Computed values

crystal & system & method & remark & result \\
\hline
interstitial hydrogen in low-density amorphous InGaZnO4 (4.75 g/cm³) & realization no. 6 of the 168-atom cell & DD-PBE0 & a learned potential made the glass; not checked against measurements & (+1/-1) CTL below the CBM (minimum-energy site for each charge, hydridic H only at -1) 0.07 eV; CTL (+1/-1) depth from the CBM, most stable site at each charge 0.38 eV \\
hydroxylated α-cristobalite SiO2(101) (single silanols, 4.9 OH/nm²) & C atom (in C8H14HfNO; bonded to 3 H and O) of the adsorbed product of the step O-Hf(C5H5)(NMe2)2* + MeOH → O-Hf(C5H5)(NMe2)(OMe)* + HNMe2 (earlier: HfCp(NMe2)3 binds at O-H and loses NMe2 as HNMe2), adsorbed at a surface density of 0.61 × 10¹⁴ per cm² & r²SCAN on r²SCAN+rVV10 geometries & the product may have lower forms & net Bader charge of the carbon atom in the ground state 0.56 e; Bader charge on C in the core-hole state, including the charge of the hole -0.55 e; number of electrons gained by the adsorbate on core-hole formation from Bader analysis, which overestimates the charge transfer 0.08 \\